An aluminum-for-germanium substitution (site 1 of 3) in Sc2Pt3IrGe4 (C222) (substitution level 1/12) was studied in GGA-PBEsol, where its DOS within ~0.4 eV of E_F equals 0.469 states/eV per atom.
Within r²SCAN, TaV2Co5 (Cmmm) is found to have a DOS within ~0.4 eV of E_F of 1.030 states/eV per atom.
BaNi2Ga2 (I4/mmm) was studied in HISS, where its DOS within ~0.4 eV of E_F equals 0.489 states/eV per atom.
A neutral gold interstitial in AuCu5Sn3Bi3 (P3m1) (simulation box of 36 atoms) was studied in GGA-PBEsol, where its DOS within ~0.4 eV of E_F equals 0.373 states/eV per atom.
A neutral Pt vacancy in PtSTe (C2/m) (36-atom cell) was studied in r2SCAN+D3(BJ), where its DOS within ~0.4 eV of E_F equals 0.241 states/eV per atom.
Neutral bismuth on the barium site in Ba2Mg4Sn3Bi (P-4m2) (simulation box of 30 atoms) was studied in GGA-PBEsol (remark: doubtful), where its DOS within ~0.4 eV of E_F equals 0.264 states/eV per atom.
Within HISS, MoPd12 (Im-3) is found to have a DOS within ~0.4 eV of E_F of 0.599 states/eV per atom.
Within SCAN+rVV10, BaMg2Ag4Zn (R-3m) is found to have a DOS within ~0.4 eV of E_F of 0.400 states/eV per atom.
Within HSE, Cd substituting for Al (site 7 of 7) in Cu5Al11 (P4mm) (9.09% Cd) is found to have a DOS within ~0.4 eV of E_F of 0.285 states/eV per atom.
Within HSE, SnSi6C4Ge3 (Cm) is found to have a DOS within ~0.4 eV of E_F of 0.106 states/eV per atom.
A neutral vacancy on the germanium sublattice in LaZn2GaGe (P4/nmm) (simulation box of 40 atoms) was studied in MVS, where its DOS within ~0.4 eV of E_F equals 0.242 states/eV per atom.
A lead-for-indium substitution in silver indium selenide (R-3m) (substitution level 1/7) was studied in GGA-PBEsol, where its DOS within ~0.4 eV of E_F equals 0.347 states/eV per atom.